{"compound": "trigonal CaZrRuO₆", "space_group": "#163", "method": "DFT (r2SCAN)", "logarithmic derivative of the magnetic moment with respect to volume": 0.03, "incompressibility K [GPa]": 92.3}